Simulation summary

1. Zr3TeBr7 [P3m1]: r2SCAN+rVV10 electric field gradient Vzz at Zr -3.88 ×10²¹ V/m², EFG asymmetry parameter η at the Zr site 0.03, Zr NQCC (absolute value) 16.5 MHz, highest pure quadrupole resonance frequency of zirconium 4.96 MHz, electric field gradient Vzz at Te 2.17 ×10²¹ V/m², EFG asymmetry parameter η at the Te site 0.02
2. C10H20N4O4S [P-1]: HSE calculated direct gap Eg^dir 4.54 eV, calculated Eg (with SOC) 4.53 eV
3. Ba-Pd-Au compound Ba3Pd3Au2 [Cmcm]: r²SCAN electronic DOS at the Fermi energy 0.43 per eV per atom
4. C14H24Ag2F4O4S4 [P-1]: r2SCAN+rVV10 pressure coefficient of the band gap dE_g/dP -139 meV/GPa, calculated volume deformation potential of the band gap aV 2.21 eV, calculated slope of the minimum direct gap vs. ln(V/V0) 2.05 eV, bulk modulus (K) 15.9 GPa
5. Ti-Ga-Al compound TiGaAl [I41/amd]: r²SCAN worst-axis ρ0λ 29.4 ×10⁻¹⁶ Ω m²
6. Nb-Ir compound NbIr2 [I41/amd]: r²SCAN bulk elastic modulus 309 GPa
7. lithium barium platinum chloride Li2BaPtCl8 [P-1]: r2SCAN + SOC valence-band spin-splitting energy 0.00 meV, VB spin-splitting coefficient α 0.00 eV Å, conduction-band spin splitting 0.00 meV, spin-splitting coefficient α for conduction electrons 0.00 eV Å
8. Rb2NaGeBr5 [Cmc21]: r2SCAN+rVV10 mean Bader effective charge QB of Rb 0.84 e, mean Bader effective charge QB of Na 0.88 e, mean Bader effective charge QB of Ge 0.99 e, mean Bader effective charge QB of Br -0.71 e
9. Ba2Ca2Sb2S [I4/mmm]: r2SCAN+rVV10 pressure coefficient of the band gap dE_g/dP -48.3 meV/GPa, calculated volume deformation potential of the band gap aV 1.88 eV, calculated slope of the minimum direct gap vs. ln(V/V0) 1.88 eV, bulk modulus (K) 38.9 GPa
10. In-Sn compound InSn3 [I4/mmm]: r²SCAN (remark: metallic, and in good metals electrons carry most of the heat) κe at room temperature (Wiedemann–Franz, PBEsol) 46 W/mK, Pugh's ductility index (B/G) 5.56, longitudinal speed of sound 2.88 km/s, S-wave velocity VS 1.10 km/s, vm 1.25 km/s, θD 124 K, amorphous limit of the lattice thermal conductivity 0.31 W/mK
11. NaBi3O2(PO4)2 [P1]: HSE calculated Eg 4.64 eV
12. barium calcium molybdenum nitride Ba3Ca3Mo2N8 [P212121]: r²SCAN pressure coefficient of the band gap dE_g/dP 23.6 meV/GPa, calculated volume deformation potential of the band gap aV -1.60 eV, calculated slope of the minimum direct gap vs. ln(V/V0) -1.61 eV, bulk modulus (K) 67.6 GPa
13. Mg-In-Sn compound Mg2In9Sn [P4/mmm]: r²SCAN electric field gradient Vzz at Mg 0.08 ×10²¹ V/m², EFG asymmetry parameter η at the Mg site 0.00, Mg NQCC (absolute value) 0.401 MHz, highest pure quadrupole resonance frequency of magnesium 0.120 MHz, electric field gradient Vzz at Sn 4.48 ×10²¹ V/m², EFG asymmetry parameter η at the Sn site 0.00
14. W-Co-Ni compound W2Co3Ni3 [R32]: r²SCAN (remark: metallic, and in good metals electrons carry most of the heat) Pugh's ductility index (B/G) 3.56, longitudinal speed of sound 5.14 km/s, S-wave velocity VS 2.32 km/s, vm 2.62 km/s, θD 344 K, amorphous limit of the lattice thermal conductivity 1.1 W/mK
15. Co-Sn compound CoSn4 [Fdd2]: r²SCAN calculated Eg 0.00 eV
16. lead sulfide (PbS) [P63/mmc]: r2SCAN+rVV10 density of states effective mass for electrons 0.54 mₑ, conduction band effective density of states Nc at room temperature 1e+19 cm^-3, energy separation to the next conduction band 1.55 eV, hole eff. mass 0.097 mₑ, hole DOS mass mdh 0.12 mₑ, effective density of states for holes at room temperature 1e+18 cm^-3 [experimental value: PbS (halite, Fm-3m): hole mass = 0.1 m_e (density-of-states)]